Calculated properties

According to vdW-DF3-opt2, cubic H6NaRuY (space group F-43m) (-0.8% (111) biaxial strain) has a theoretical band gap of 2.52 eV.
According to DFT (PBEsol), Si2CSn (space group Fmm2) has a cell volume per atom of 18.5 Å^3/atom.
According to DFT (r2SCAN), LaO2 (space group Immm) (remark: without LO-TO splitting) has a highest-frequency Γ mode without LO–TO splitting of 872 cm^-1.
At the DFT (r2SCAN) level, orthorhombic MgSc2 (space group Cmcm) shows a volumetric mass density of 2.649 g cm⁻³, an avg. NN distance rNN of 3.142 angstrom, an a of 3.432 angstrom, a b-axis length of 16.26 angstrom, a length of lattice vector c of 5.133 angstrom and an average distance from the Mg site to its 12 nearest neighbors of 3.227 angstrom.
According to hybrid DFT (HSE06), monoclinic As2SbSr (space group C2/m) (remark: doubtful: it includes the strain energy of another functional's geometry) has a mixing enthalpy with respect to C2/m SrSb3 and C2/m SrAs3 of 15.48 meV atom⁻¹.
At the DFT (r2SCAN) level, Al5In3 (space group Amm2) (remark: doubtful: it relaxed to a cell whose proportions differ from the given one's by over 8%) shows a cell volume per atom of 21.8 Å^3/atom.
At the DFT (r2SCAN) level, Ba4Ga4Al3Si (space group I-42m) shows a cell volume per atom of 27.9 Å^3/atom.
According to DFT (PBEsol), VFe4AlSi2 (space group R-3m) (-2.25% biaxial strain in the (10-10) plane, other dimensions held) has a softest optical mode frequency at q = 0 (negative if unstable) of 206.2 cm^-1.